DFT results

tetragonal BaCaMnZn2As2O2 [I4mm] | SevenNet-0 (machine-learned potential) | elastic tensor component C44 16.62 GPa | Poisson's ratio (Voigt–Reuss–Hill average) 0.326 | polycrystalline longitudinal sound velocity 4.079 km/s | transverse sound velocity vt of the polycrystalline aggregate 2.071 km/s | elastic Debye temperature θD 259.4 K
tetragonal CaIn2Po4 [I422] | PET-MAD-S 1.6 (machine-learned potential) | elastic tensor component C44 10.71 GPa | Poisson's ratio (Voigt–Reuss–Hill average) 0.365
tetragonal Hg4SSe2Te [P-4m2] | DFT-PBEsol | elastic tensor component C44 20.72 GPa | Poisson's ratio (Voigt–Reuss–Hill average) 0.372 | polycrystalline longitudinal sound velocity 2.964 km/s | transverse sound velocity vt of the polycrystalline aggregate 1.338 km/s | elastic Debye temperature θD 145.5 K
trigonal MgMnF6 [P312] | DFT-PBEsol | elastic tensor component C44 53.10 GPa | maximum local spin moment 2.679 μ_B | spin-orbit-induced magnetic anisotropy energy (positive for an easy axis) -0.009 meV atom⁻¹ | magneto-crystalline anisotropy energy (MAE) per volume (positive values favour an easy axis) -0.131 MJ/m³ | Poisson's ratio (Voigt–Reuss–Hill average) 0.246 | polycrystalline longitudinal sound velocity 5.696 km/s